Crystal & Space group & Case & Functional & Remark & Static dielectric constant \\
\hline
Si3GeN4O2 & P1 & - & DFT-PBEsol & - & 6.6 \\
RbNaMg2As2 & P4mm & - & DFT-PBEsol & doubtful & 15.4 \\
Cu3TaS2Te2 & Cmm2 & +3% uniaxial strain parallel to [010] & DFT-r2SCAN & - & 7.4 \\
Al2SSe2 & Cc & -1% biaxial strain in the (010) plane & DFT-r2SCAN & - & 8.2 \\
Na2RhO2F & P-3m1 & - & r2SCAN+D3(BJ) & - & 7.4 \\
Ge2N2O & Cmc2_1 & +3% uniaxial strain parallel to [010] & r2SCAN+D3(BJ)-ATM & - & 7.2 \\
LiTaIrAl & F-43m & - & r2SCAN+D3(BJ) & - & 30.4 \\
LiTaN2 & I-42d & - & DFT-PBEsol & - & 11.1 \\
Na2ScInI4Br2 & P-1 & - & DFT-r2SCAN & - & 12.5 \\
CsBeAs & C2/m & - & DFT-r2SCAN & - & 9.5 \\
SrAl2SnO6 & R-3 & - & DFT-PBEsol & - & 9.3 \\
YGa3N4 & I-42m & - & DFT-r2SCAN & - & 11.6 \\
Si3CN4 & Pm & - & r2SCAN+D3(BJ) & - & 8.5 \\
MgZn2Ga2O6 & R3m & - & DFT-PBEsol & - & 11.8 \\
RbBeAs & P-6m2 & - & DFT-PBEsol & doubtful & 10.1 \\
Cd3SnSe4 & I-42m & - & DFT-r2SCAN & - & 12.9 \\